Simulation summary

r²SCAN predicts that GaGeO3 (space group #14) has a shear modulus G of 48 GPa and a Young's modulus of 126 GPa. r²SCAN predicts that Mg3WO6 (space group #14) has a shear modulus G of 89 GPa and a Young's modulus of 225 GPa. r²SCAN predicts that 312 MAX phase Ti3SnC2 has a shear modulus G of 122 GPa and a Young's modulus of 295 GPa. In the lab, it shows a Young's modulus of 245 GPa (312 MAX phase, polycrystal, 3 mN load, grains in multiphase sample, histogram peak, nanoindentation). r²SCAN predicts that Hf3Rh2C2 (space group P-3m1) has a shear modulus G of 78 GPa and a Young's modulus of 206 GPa. r²SCAN predicts that PrPd2Si2 (space group #139) has a shear modulus G of 62 GPa and a Young's modulus of 162 GPa. r²SCAN+rVV10 gives B3 MgS a shear modulus G of 21 GPa and a Young's modulus of 56 GPa. r²SCAN gives La2O2Te (space group #139) a shear modulus G of 36 GPa and a Young's modulus of 92 GPa. r²SCAN gives MnNi2 (space group I41/amd) a shear modulus G of 85 GPa and a Young's modulus of 220 GPa. r²SCAN predicts that HfZr3 (space group #194) has a shear modulus G of 46 GPa and a Young's modulus of 120 GPa. r²SCAN+rVV10 predicts that Al2SbAs (space group #122) has a shear modulus G of 38 GPa and a Young's modulus of 95 GPa. r²SCAN gives NiB4 (space group #166) a shear modulus G of 172 GPa and a Young's modulus of 422 GPa. r²SCAN gives CrIrO4 (space group Cmmm) a shear modulus G of 114 GPa and a Young's modulus of 299 GPa. r²SCAN gives Ni3Si (space group #221) a shear modulus G of 117 GPa and a Young's modulus of 303 GPa. In experiments on it, the Young's modulus is 139.3 GPa. r²SCAN gives Na3Pd (space group #225) a shear modulus G of 7 GPa and a Young's modulus of 19 GPa. r²SCAN predicts that AlB2-type MnB2 has a shear modulus G of 165 GPa and a Young's modulus of 387 GPa.